Simulation summary

beta-Ga₂O₃ [No. 12], fluorine-magnesium pair (F_O–Mg_Ga), charge +1, spin 1/2, on the O site with 3 Ga at a mean 1.91 Å and the Ga site with 6 O at a mean 2.00 Å, about C1 symmetry, nucleus: Ga with 6 O at 1.93 to 2.11 Å, 2.11 Å from the atom with the most spin
functional: PBEsol on HSE06 geometries
⁶⁹Ga quadrupolar coupling constant CQ: 14.5 MHz
Voronoi spin population of the atom: -0.005 electrons

GaN, interstitial rhodium (Rhᵢ), charge +2, spin 1/2, about Cs symmetry, nucleus: Ga with 4 N at 1.82 to 2.07 Å and 1 Rh at 2.29 Å, 2.29 Å from the atom with the most spin
functional: HSE06
⁶⁹Ga quadrupolar coupling constant CQ: -67.4 MHz
EFG asymmetry parameter η: 0.17
Voronoi spin population of the atom: -0.004 electrons
s-projected spin magnetization within the atom's PAW sphere: -0.002 electrons
p-orbital spin population in the atom's PAW sphere: -0.001 electrons
integrated d spin density inside the atomic PAW sphere: -0.001 electrons